Calculated properties

With WC, we obtain for Rb2TaBr2I4 (space group I4/mmm) (remark: doubtful: a missing or small moment may come from starting with too little spin, or none) a density of states within about 0.2 eV of the Fermi energy of 0.945 states/eV per atom. Calculations on Ca2Pt2In (space group C2/c, #15) (+1.5% biaxial strain in the (100) plane) with PBEsol yield a density of states within about 0.2 eV of the Fermi energy of 0.360 states/eV per atom, an energy relative to the unstrained structure of 3.410 meV atom⁻¹ and a mean in-plane normal stress in the tension-positive convention of 1.618 GPa. Calculations on ordered Sn0.5Ge0.125Si0.375 (space group Cm, #8) (+1.6% biaxial strain in the (001) plane) with LAK yield a density of states within about 0.2 eV of the Fermi energy of 0.018 states/eV per atom. Calculations on TiW2Al5 (space group P4/mmm, #123) with TASK yield a density of states within about 0.2 eV of the Fermi energy of 0.485 states/eV per atom. Calculations on TaFe6Cd (space group P4/mmm, #123) with PBEsol yield a density of states within about 0.2 eV of the Fermi energy of 0.737 states/eV per atom, a spin polarization around the Fermi energy of -61.97 %, a highest spin moment of any atom of 2.307 Bohr magnetons, a magnetocrystalline anisotropy energy (positive for an easy axis) of 0.057 meV atom⁻¹, a MAE density (easy axis if positive) of 0.714 MJ/m³ and an orbital contribution to the magnetic moment of the most magnetic element of 0.072 Bohr magnetons. With OFR2, we obtain for Ca2Cu2PAs (space group P-6m2) a density of states within about 0.2 eV of the Fermi energy of 0.127 states/eV per atom. With MN15-L, we obtain for CoAu3 (space group Pm-3m, #221) (remark: not the ground state; doubtful: the run may have ended in a false, metastable or unconverged electronic or spin state) a density of states within about 0.2 eV of the Fermi energy of 1.174 states/eV per atom, a Fermi-surface average of vF of 2.220 10⁵ m/s, a spin polarization around the Fermi energy of -77.78 % and a highest spin moment of any atom of 2.370 Bohr magnetons. Calculations on LaFe (space group Cmcm) (on the lattice of LaPd) with PBEsol yield a density of states within about 0.2 eV of the Fermi energy of 1.410 states/eV per atom, a Fermi-surface average of vF of 2.102 10⁵ m/s, a spin polarization around the Fermi energy of -46.14 % and a highest spin moment of any atom of 1.859 Bohr magnetons. Calculations on PbIn2Se2Te2 (space group I-4m2) with r2SCAN (remark: doubtful: the average over energy may be far from the value at the Fermi level itself, and can even change the other way) yield a density of states within about 0.2 eV of the Fermi energy of 0.227 states/eV per atom. Calculations on ordered ReSi0.5Ge0.5 (space group P21, #4) with r2SCAN+SOC yield a density of states within about 0.2 eV of the Fermi energy of 0.688 states/eV per atom. Calculations on CrAl (space group P4/nmm, #129) with PBEsol yield a density of states within about 0.2 eV of the Fermi energy of 0.532 states/eV per atom, a Fermi-surface average of vF of 3.408 10⁵ m/s, a Voigt–Reuss–Hill shear modulus of 107.8 GPa, a Hill-averaged Young's modulus of 266.1 GPa, a stiffness matrix element C11 of 308.2 GPa and a stiffness matrix element C12 of 103.2 GPa. With LDA, we obtain for In4SbSe3 (space group I4/mmm, #139) (+1% biaxial strain in the (001) plane, other dimensions held) a density of states within about 0.2 eV of the Fermi energy of 0.374 states/eV per atom. Calculations on Sc3Mn2IrSnGe2 (space group Amm2, #38) with PBEsol yield a density of states within about 0.2 eV of the Fermi energy of 0.713 states/eV per atom, a spin polarization around the Fermi energy of -33.26 % and a highest spin moment of any atom of 2.580 Bohr magnetons. Calculations on ordered Ta0.5Nb0.5C (space group P-6m2, #187) (at 20 GPa) with WC yield a density of states within about 0.2 eV of the Fermi energy of 0.390 states/eV per atom and a Fermi-surface average of vF of 4.584 10⁵ m/s. With SG4, we obtain for NiCu4Al2 (space group R-3m, #166) a density of states within about 0.2 eV of the Fermi energy of 0.374 states/eV per atom. Calculations on Zr4Ni (space group I4/mmm, #139) with LDA yield a density of states within about 0.2 eV of the Fermi energy of 1.103 states/eV per atom. With LDA, we obtain for ordered In0.5Al0.5P0.5Sb0.5 (space group P21/m, #11) a density of states within about 0.2 eV of the Fermi energy of 0.302 states/eV per atom. Calculations on Ag2Ni (space group P-3m1, #164) (on the lattice of Pt2Ni) with WC yield a density of states within about 0.2 eV of the Fermi energy of 0.639 states/eV per atom and a Fermi-surface average of vF of 4.680 10⁵ m/s. Calculations on Y2HgAl (space group P4/mmm, #123) with LDA yield a density of states within about 0.2 eV of the Fermi energy of 0.618 states/eV per atom and a Fermi-surface average of vF of 3.353 10⁵ m/s. With r2SCAN, we obtain for Np (space group P4/nmm) (+3% biaxial strain in the (001) plane) a density of states within about 0.2 eV of the Fermi energy of 2.415 states/eV per atom, a Fermi-surface average of vF of 1.891 10⁵ m/s, an energy relative to the unstrained structure of 50.95 meV atom⁻¹ and a mean in-plane normal stress in the tension-positive convention of 13.10 GPa. With MVS, we obtain for body-centered cubic platinum a density of states within about 0.2 eV of the Fermi energy of 0.846 states/eV per atom and a Fermi-surface average of vF of 7.737 10⁵ m/s. Calculations on CaYAg2Ga4 (space group Amm2, #38) (-4.5% uniaxial strain along [100]) with LAK yield a density of states within about 0.2 eV of the Fermi energy of 0.270 states/eV per atom. With WC, we obtain for NiSi2 (space group Fm-3m) a density of states within about 0.2 eV of the Fermi energy of 0.296 states/eV per atom and a Fermi-surface average of vF of 6.771 10⁵ m/s. With vdW-DF2, we obtain for La2Cu2Au3 (space group C2/m, #12) a density of states within about 0.2 eV of the Fermi energy of 0.616 states/eV per atom. Calculations on ScNb3C2P2 (space group P3m1, #156) (+1% uniaxial strain along [1-100], other dimensions held) with HISS yield a density of states within about 0.2 eV of the Fermi energy of 0.176 states/eV per atom, an energy relative to the unstrained structure of 1.492 meV atom⁻¹ and a uniaxial stress (tension positive) of 3.615 GPa. With optB88-vdW, we obtain for Mg2Y3 (space group P4/mmm, #123) a density of states within about 0.2 eV of the Fermi energy of 1.312 states/eV per atom. Calculations on Ta3Ru (space group P4/mmm) (-1.5% biaxial strain in the (001) plane) with optPBE-vdW yield a density of states within about 0.2 eV of the Fermi energy of 0.483 states/eV per atom, a Fermi-surface average of vF of 5.162 10⁵ m/s, an energy relative to the unstrained structure of 9.420 meV atom⁻¹ and a mean in-plane normal stress in the tension-positive convention of -5.762 GPa. With LDA+SOC, we obtain for antiperovskite Sc3InN (space group Pm-3m) a density of states within about 0.2 eV of the Fermi energy of 0.477 states/eV per atom. With HSE12s+SOC, we obtain for SrPt2PbGe (space group P4/nmm) a density of states within about 0.2 eV of the Fermi energy of 0.387 states/eV per atom. Calculations on In3PtAu2 (space group P4/mmm, #123) (on the lattice of Mg3PtAu2) with LDA yield a density of states within about 0.2 eV of the Fermi energy of 0.263 states/eV per atom. Calculations on ReNiSn (space group F-43m, #216) with r2SCAN yield a density of states within about 0.2 eV of the Fermi energy of 0.435 states/eV per atom, a Fermi-surface average of vF of 4.835 10⁵ m/s, a spin polarization around the Fermi energy of 20.14 %, a Voigt–Reuss–Hill shear modulus of 59.58 GPa, a Hill-averaged Young's modulus of 159.2 GPa and a stiffness matrix element C11 of 241.7 GPa. With HISS+SOC, we obtain for LaYSbBi (space group R3m) (-2% uniaxial strain along [11-20]) a density of states within about 0.2 eV of the Fermi energy of 0.107 states/eV per atom.